| crystal | space group | case | functional | average outward breathing displacement of the defect's nearest neighbours [Å] | max. displacement of host atoms [Å] |
|---|---|---|---|---|---|
| Sc6PTe3Se2 | C2/m | neutral Te-on-Se antisite, 36-atom cell | DFT-r2SCAN | 0.125 | 0.137 |
| In4Ga3BP8 | P2 | neutral V_In center (site 2 of 4), 32-atom supercell | DFT-r2SCAN | -0.118 | 0.230 |
| Ti6NiBi2 | P31m | neutral V_Ti center (13-fold site), 27-atom supercell | DFT-r2SCAN | -0.014 | 0.111 |
| quadruple perovskite BiMn7O12 | Cm | neutral V_Mn center (site 3 of 5), 40-atom supercell | DFT-r2SCAN | 0.204 | 0.225 |
| YScInAl | P4mm | neutral V_Sc center, 32-atom supercell | DFT-r2SCAN | -0.186 | 0.212 |
| Ta2Mo3CrC6 | P3m1 | neutral V_Ta center (site 1 of 2), 48-atom supercell | DFT-r2SCAN | 0.086 | 0.183 |
| Zn6SeTe5 | Pm | neutral V_Zn center (site 2 of 6), 24-atom supercell | DFT-r2SCAN | -0.098 | 0.160 |
| BaAgAl3 | I4mm | neutral Al vacancy (4-fold site), 25-atom cell | DFT-r2SCAN | 0.040 | 0.420 |